First-principles data

crystal  symmetry  theory  remark  volume [Å³/atom]
PbGeSi3  Imm2, #44  DFT (PBEsol)  -  23.9
V3WO8  Immm, #71  r2SCAN meta-GGA  -  10.4
Sn4Se4S  Cm, #8  DFT (PBEsol)  -  26.1
Sc2C  P-3m1, #164  r2SCAN meta-GGA  -  18.0
SrMo4W2S8  P-1, #2  DFT (PBEsol)  -  18.4
WMo2SSe5  Cm, #8  HSE06+D3  -  19.8
SmRu2Si2  I4/mmm  MACE-MPA-0 (machine-learned potential)  -  17.2
TaVN  Cm, #8  r2SCAN meta-GGA  -  12.0
Ag2CdBr4  Fmm2, #42  HSE06 hybrid DFT  -  34.2
ordered Ti2In0.5Ga0.5  C2/m, #12  SevenNet-0 (machine-learned potential)  doubtful: it relaxed to a cell whose proportions differ from the given one's by over 8%  17.6
ordered Ba0.25Sr0.75RhCoSn2  I4mm, #107  PET-OMat-S (machine-learned potential)  -  22.0
Ca3PClBr2  P4/mmm, #123  HSE06 hybrid DFT  -  28.2
Zr6GaBi2  P-62m, #189  MS1  -  22.6
Zn2GeSiAs4  I-4  WC  -  22.4
Zr4TiZn  P4/mmm, #123  r2SCAN meta-GGA  -  20.7
ordered Mg0.5Cd0.5Sn4Te5  P4/m, #83  SOGGA  -  29.6